DFT results

Calculations on ScBr₂Cl (P1, #1) with rVV10 (remark: without LO-TO splitting) yield a top zone-centre optical mode of 314 cm^-1. Calculations on ZrInSn (Cmcm) with HSE12s (remark: doubtful: the k-mesh, or the interpolation on it, may be too coarse) yield an electronic density of states near the Fermi level (within about 0.2 eV) of 0.402 states/eV per atom. With HSE06, we obtain for SnNi₂O₄ (Fd3̄m, #227) (constrained to the Ni₂GeO₄ lattice) a computed band gap Eg of 2.29 eV. Calculations on Zn₃Ga₄Ba (P4/mmm, #123) with PET-OMat-S (machine-learned potential) (remark: without LO-TO splitting) yield a top zone-centre optical mode of 178 cm^-1. With HSE06, we obtain for HfCu₂Rb₂S₄ (C222, #21) (uniaxial ε_[001] = +3%, ε⊥ = 0) a minimum optical phonon frequency ω_min at the Γ point (imaginary modes negative) of 38.34 cm^-1. Calculations on YGeS (P4/nmm, #129) with PBEsol yield a K0 of 88 GPa. With r2SCAN, we obtain for Al₅Ir₄Ti (P4/mmm, #123) an electronic density of states near the Fermi level (within about 0.2 eV) of 0.279 states/eV per atom. With r2SCAN, we obtain for NbZnIn2 (P4/mmm) a mean atomic volume of 18.8 Å3/atom. With PBEsol, we obtain for ZrCoAl5 (P4/mmm) an electronic density of states near the Fermi level (within about 0.2 eV) of 0.339 states/eV per atom, a GH of 82.39 GPa, an isotropic Young's modulus in the Voigt–Reuss–Hill (VRH) scheme of 200.9 GPa, a second-order elastic constant C11 of 241.2 GPa, a second-order elastic constant C12 of 52.32 GPa and a second-order elastic constant C13 of 58.94 GPa. With PBEsol, we obtain for CuPt₄Cd₃ (I4/mmm, #139) a minimum optical phonon frequency ω_min at the Γ point (imaginary modes negative) of 72.43 cm^-1. With rVV10, we obtain for SnSTe (C2/m) a mean atomic volume of 29.3 Å3/atom. Calculations on ScYSi (I4/mmm, #139) with MACE-MPA-0 (machine-learned potential) yield a K0 of 72 GPa.